r²SCAN ΔSCF on r²SCAN+rVV10 geometries run on bare alpha-Al2O3 (0001), surface Al atom (bonded to 3 O, and to C of the adsorbate; 0.3 Å above the adsorbate-free surface's top heavy atom) beside reacted CF2 (split into CF (on Al and O) and F (on Al)), adsorbate coverage of 0.73 per nm² (remark: its lab check passed, but had no case like this; its calibration, in a metal, may not carry over; other products may be lower) finished: Al 2p3/2 core-level binding energy (CLBE, from the surface's pre-adsorption vacuum level, aligned to one measured peak) = 78.93 eV
RPBE ΔSCF on r²SCAN+rVV10 geometries run on clean (110)-oriented NiAl surface, surface Al atom (bonded to 6 Ni and 4 Al, and to Cl of the adsorbate; level with the adsorbate-free surface's top heavy atom) beside adsorbed atomic Cl, adsorbate coverage of 1.08 per nm² (remark: its lab check passed, but had no case like this; its calibration, in a metal, may not carry over) finished: Al 2p3/2 XPS peak position on a Fermi-referenced binding-energy scale calibrated with one measured line = 72.90 eV
r²SCAN ΔSCF on r²SCAN+rVV10 geometries run on clean (110)-oriented RuAl surface, surface Al atom (bonded to 6 Ru and 3 Al, and to Cl of the adsorbate; level with the adsorbate-free surface's top heavy atom; one of 2 alike) beside reacted GaCl3 (split into ClGa (on Ru) and 2 × Cl (on Al and Ru)), adsorbate coverage of 1.00 per nm² (remark: its lab check passed, but had no case like this; its calibration, in a metal, may not carry over; other products may be lower) finished: Al 2p3/2 XPS peak position on a Fermi-referenced binding-energy scale calibrated with one measured line = 72.28 eV
PBEsol ΔSCF on r²SCAN+rVV10 geometries run on AlN(0001), with three F for every four top Al atoms, surface Al atom (bonded to F and 3 N; 1.7 Å below the adsorbate-free surface's top heavy atom; one of 3 alike) beside reacted AlCl3 (split into AlCl2 (on Al and F) and Cl (on Al)), coverage 1.00 per nm² (remark: its lab check passed, but had no case like this; the slab has an unscreened polarization field; the slab's own field lowers the top's lines by roughly 0.55 eV against the substrate's; its calibration, in a metal, may not carry over; other products may be lower) finished: Al 2p3/2 core-level binding energy (CLBE, from the surface's pre-adsorption vacuum level, aligned to one measured peak) = 79.51 eV